Calculated properties

crystal  symmetry  case  functional  work function Φ [eV]  lab value
NbAu  Cmme  (111) facet, Au termination above Nb  r²SCAN  4.69  -
Pt₂ZnAl₂  P3̄m1  (101̄0) facet, half a layer of Zn termination above PtAl  r²SCAN  4.21  -
Cr₃B₂  P4/mbm  (110) facet, B termination above Cr₂B₂  r²SCAN  5.33  -
Mg₂NiIr₅B₂  P4/mbm  (310) facet, half a layer of Ir termination above Ir and Mg  r²SCAN  4.51  -
TbCu4In  F-43m  (100) surface, ending in half a plane of Tb over 2 Cu  r²SCAN  3.03  -
YCuAgIn  F4̄3m  (111) facet, Ag termination above In  r²SCAN  3.94  -
Sc₇Te  Cmcm  (010) facet, 2 Sc termination above Sc  r²SCAN  3.31  -
NiIr2  Immm  (001) surface, ending in Ni over Ir  r²SCAN  4.48  -
PdSn₂  I4₁/acd  (101) facet, Sn termination above 2 Sn and Pd  r²SCAN  4.36  -
InZr₄N₃  P6₃/mmc  (0001) facet, Zr termination above N, Zr and N  r²SCAN  4.48  -
Ba₃In₂Al₃  P6₃/mmc  (0001) facet, half a layer of Ba termination above In  r²SCAN  2.43  -
MgCu2-type SrAl₂  -  (100) facet, Sr termination above 2 Al  r²SCAN  2.24  -
Y₄PdGa₁₂  Im3̄m  (100) facet, PdGa₈ termination above Ga  r²SCAN  4.16  -
ordered Ta₀.₅Nb₂.₅Sb  P4̄m2  (100) facet, Nb₂Sb termination above Nb  r²SCAN  3.95  -
ordered TaSe₁.₅S₀.₅  P6̄m2  (0001) facet, Se termination above Ta, Se and S  r2SCAN+rVV10  5.52  -
CaSb2  P21/m  (10-1) surface, ending in Ca over Sb  r2SCAN+rVV10  3.53  -
Cu₃Sn  I4/mmm  (001) facet, 2 Cu termination above CuSn  r²SCAN  4.30  -
DyCuGe  P63mc  (10-12) surface, ending in Cu over Ge and 2 Dy  r²SCAN  3.54  -
Ti₃SiC₂ MAX phase  -  (101̄2) facet, half a layer of Si₂C₂ termination above Ti  r²SCAN  4.57  Ti3SiC2 (P63/mmc): work function 5.07 eV
Zr₄C₃O  Cmmm  (010) facet, Zr₂CO termination above Zr₂C₂  r²SCAN  2.35  -
Pt7Zn12  Pbam  (010) surface, ending in PtZn over Zn  r²SCAN  4.58  -
Sr₅Pd₂In  I4/mcm  (001) facet, half a layer of In termination above 2 Sr  r²SCAN  3.35  -
Ca₅Zn₃  I4/mcm  (110) facet, 2 Ca termination above Ca₂Zn₂  r²SCAN  2.95  -
Cr₂IrB₂  Pnnm  (221) facet, Cr₂B₂ termination above Ir  r²SCAN  4.75  -